Calculated properties

With transition-state theory on r2SCAN+rVV10, we obtain for the reaction [C4H9N]H* + RuO4 → [C4H9N]ORuO2(OH)* at a full inhibitor layer of butylamine (bound by BuNH2 → C4H10N* + ½ H2; 6.1 per nm²) on bare Cu(111) surface (1.48 nm² surface unit cell, gas-phase pressure of 10 Pa) (remark: not checked against measurements; an unconfirmed saddle; with estimated vibrations) a log10 of the reverse rate constant in s⁻¹ (250 °C) of -2.9 and a log10 of the reaction probability per collision (250 °C) of -8.0.
With scalar-relativistic PBE0, we obtain for a neutral F atom interacting with a neutral Cu atom in vacuum (state: lowest found, energy reference: free atoms) (remark: not checked against measurements) an interaction energy (0.45 Å apart) of 688.5 eV, an interaction energy (0.5 Å apart) of 490.8 eV, an interaction energy (0.6 Å apart) of 265.8 eV, an interaction energy (0.7 Å apart) of 153.2 eV, an interaction energy (0.8 Å apart) of 90.87 eV and an interaction energy (0.9 Å apart) of 53.19 eV.
Calculations on P on B's site in BN (space group F-43m) with G₀W₀@r2SCAN + r2SCAN relaxation energies (remark: an unsure finite-size correction; the host's gap may be too narrow; not converged with the cell's size; not checked against measurements) yield a transition level above valence band (+2/+1) of 4.75 eV.
Calculations on interstitial H in amorphous In-Zn oxide (In:Zn = 5:1) (mean over 16 sites with 2 In around the site, Fermi level at the conduction band minimum, against ½H2) with DFT-HSE06 (remark: a learned potential made the glass; not checked against measurements) yield a formation energy (charge -1, counting only the hydride at -1) of 1.49 eV.